Simulation summary

* Mg2LaZn3 in P6/mmm, Hg substituting for Zn, 1 in 18: PBEsol DOS within ~0.4 eV of E_F 0.446 states/eV per atom
* tricobalt tetraselenide (Co3Se4) in I41/amd, tetragonal, Sb_{Se} defect, 1 in 16: SCAN+rVV10 DOS within ~0.4 eV of E_F 0.733 states/eV per atom
* LiBi in P4/mmm, tetragonal, Sn_{Bi} defect, 1 in 16: PBEsol DOS within ~0.4 eV of E_F 0.332 states/eV per atom
* Np2TaRh9 in P-3m1, trigonal: LDA DOS within ~0.4 eV of E_F 1.629 states/eV per atom, spin polarization near the Fermi level 55.00 %, maximum local spin moment 1.809 μ_B, alloy formation enthalpy from the Pm-3m parent compounds NpRh3 and TaRh3 12.14 meV/atom
* Heusler VNi2Al: GAM DOS within ~0.4 eV of E_F 1.152 states/eV per atom
* La2PtSe in P63/mmc, neutral Pt-on-Se antisite, 32-atom cell: PBEsol DOS within ~0.4 eV of E_F 0.647 states/eV per atom
* ordered W0.25Mo0.75C in Pmn21, orthorhombic, v_{Mo}^× defect (site 3 of 3), 32-atom cell: rev-vdW-DF2 DOS within ~0.4 eV of E_F 0.268 states/eV per atom
* Ta10Ga6C in P-31m, trigonal, Ge_{Ga} defect, 1 in 12: r2SCAN DOS within ~0.4 eV of E_F 0.399 states/eV per atom
* Nb6WZn in I4/mmm, tetragonal, Ga_{Zn} defect, 1 in 4: HISS DOS within ~0.4 eV of E_F 0.803 states/eV per atom
* Rh5Co7 in P3m1: HSE06 DOS within ~0.4 eV of E_F 0.451 states/eV per atom, spin polarization near the Fermi level -33.27 %, maximum local spin moment 2.403 μ_B
* Zr5CSb3 in P63/mcm, Na substituting for Zr (17-fold site), 1 in 20: WC DOS within ~0.4 eV of E_F 0.495 states/eV per atom
* VMo2 in I4/mmm, tetragonal, Va_{Mo}^× defect, 27-atom cell: LDA DOS within ~0.4 eV of E_F 0.771 states/eV per atom